[revPBE] ZrTaN2 (space group #187), neutral tantalum-on-zirconium antisite, cell size N_atoms = 36: density of states within about 0.4 eV of the Fermi level = 0.341 states/eV per atom
[rVV10] InAl2P3 (space group #156), sheet, 2-layer-thick film: cleavage energy = 0.97 J/m2
[DFT (PBE)] Ca2HfRuO6 (space group #87): net magnetic moment = 0.20 μB/atom
[DFT (PBE)] Cd5Se2Te3 (space group #160), phosphorus at the selenium position (site 2 of 2), 16.7% P-doped: lattice constant a = 4.547 Å, lattice constant c = 55.71 Å, mean distance from the doped site to its 4 nearest neighbours = 2.553 Å, change in volume per atom = -1.036 %
[DFT-LDA] TaNbN2 (space group #25), carbon at the nitrogen position (next to 4 Nb and 2 Ta), 12.5% C-doped: lattice constant a = 2.845 Å, lattice constant b = 2.927 Å, lattice constant c = 5.074 Å, mean distance from the doped site to its 6 nearest neighbours = 2.205 Å, change in volume per atom = 0.562 %
[DFT (PBEsol)] Sn3GeO8 (space group #3), titanium at the tin position (site 2 of 3), 1 of 6 replaced: lattice constant a = 4.632 Å, lattice constant b = 5.615 Å, lattice constant c = 5.088 Å, mean distance from the doped site to its 6 nearest neighbours = 1.967 Å, change in volume per atom = -2.061 %
[DFT (PBE)] In2Ga4As5N (space group #8): formation energy = -0.15 eV/atom
[DFT (PBEsol)] Ti3Si3N8 (space group #174), gallium at the titanium position, 1 of 6 replaced: lattice constant a = 8.058 Å, lattice constant c = 3.014 Å, mean distance from the doped site to its 4 nearest neighbours = 1.904 Å, change in volume per atom = -0.127 %
[DFT (PBE)] (010) PtNiGe2 surface (space group #11), film 5.4 angstroms in thickness (remark: doubtful: it includes the strain energy of another functional's geometry): surface energy = 1.25 J/m2
[SevenNet-l3i5 (machine-learned potential)] LaAgF4 (space group #166), neutral native fluorine interstitial, 24-site supercell, all Δμ = 0 relative to the elemental phases: formation energy = -1.73 eV
[PBE+rVV10L] (100) TaNbO5 surface (space group #31), film 7.7 angstroms in thickness: ionization energy = 6.53 eV
[PW91] indium monobismuthide (InBi) (space group #129), (100)-oriented surface, film 12.4 angstroms in thickness: work function = 4.01 eV